With PBEsol with the coupling to phonons, we obtain for fluorite-type PtAl2 an electronic specific heat coefficient γ of 3.91 mJ/(mol K²). Calculations on α-ZnCl2 with r2SCAN yield a calculated bandgap energy of 4.73 eV. Calculations on K2PdSeS in C2/m with r2SCAN+rVV10 yield a magnetic moment of 0.00 μ_B/atom. With r2SCAN, we obtain for SrPt2Al2 in P4/nmm an average C_abs/V of a small sphere in water (λ = 700–1350 nm) of 4.7 μm² per μm³ and an average C_abs/V of a small sphere in water (λ = 400–700 nm) of 30.8 μm² per μm³. Calculations on YP12I3 in P-1 with HSE06 yield a calculated bandgap energy of 0.53 eV. With a learned potential, Reuss's bound at 300 K, on a structure that the potential relaxed and DFT didn't, we obtain for ZnGeAs2 in I-42d a Reuss bulk modulus at 300 K from a machine-learning interatomic potential of 71.2 GPa. With PBEsol, harmonic, we obtain for LiMgPtSi in F-43m (element: Pt) a lowest zone-centre optic phonon wavenumber calculated with PBEsol (negative when imaginary) of 155 1/cm, a highest Γ-point phonon frequency without LO-TO splitting (PBEsol) of 401 1/cm, a PBEsol frequency of the softest cell-doubling mode (negative values denote imaginary modes) of 56 1/cm, a PBEsol frequency of the most unstable phonon mode (negative, or 0 if no mode is unstable) of 0 1/cm, a maximum phonon frequency (PBEsol) of 433 1/cm and a PBEsol mean phonon frequency ⟨ω⟩ of 241 1/cm. With r2SCAN, we obtain for Li3MgCd2Sb3 in Imm2 an effective electron mass mn* in the direction of lowest mass of 0.12 mₑ, a maximum directional electron effective mass of 0.14 mₑ, an electron DOS mass of 0.12 mₑ, an energy separation to the next conduction band at the CBM of 0.84 eV, a minimum CB to CB+1 separation ΔE_min around the CBM of 0.68 eV and a minimum eigenvalue of the hole effective-mass tensor of 0.30 mₑ. With rev-vdW-DF2, we obtain for PdP2Br4 in Immm a formation energy from the elements of -0.25 eV/atom. With a learned potential, quasi-harmonic to first order, on a structure that the potential relaxed and DFT didn't, we obtain for Mg2CoMoO6 in R3 an axial thermal expansivity (1/c)(dc/dT) at 300 K from an ML potential of 10.6 10⁻⁶/K. With HSE06, we obtain for CsNbMoO6 in P4_1 a calculated smallest valence-to-conduction band separation at the same k-point of 4.16 eV. With r2SCAN+rVV10, we obtain for Li4CuCl3 in Pm-3m a magnetic moment of 0.00 μ_B/atom. Calculations on ThNBr in P4/nmm with HSE06 yield a calculated smallest valence-to-conduction band separation at the same k-point of 3.86 eV. With r2SCAN, we obtain for CaHI in P4/nmm a hole effective mass in the heaviest direction of 2.16 mₑ, a separation ΔE between the top valence band and the next lower band at the hole band edge of 0.44 eV, a minimum CB to CB+1 separation ΔE_min around the CBM of 0.00 eV, a minimum VB1–VB2 splitting over states near the VBM of 0.33 eV and a r²SCAN mean in-plane hole mass of 2.16 mₑ. Calculations on Zr3Mo3Si2P in P-62m with PBE yield an average volume per atom of 16.6 Å3/atom. With DD-r2SCANH with spin-orbit coupling, we obtain for Lu2ZrH2O4 in I4/mmm a calculated bandgap energy of 3.39 eV.